Formula & Symmetry & Theory & Volume [Å3/atom] \\
\hline
SrLaMgTaO$_6$ & P2$_1$, monoclinic & HSE06 & 12.7 \\
Hf4Al2CN & P-3m1 & r2SCAN & 16.1 \\
CdZn$_3$S$_4$ & Pmn2$_1$, orthorhombic & r2SCANh & 20.9 \\
ScAsS & Pnma & r2SCAN & 19.8 \\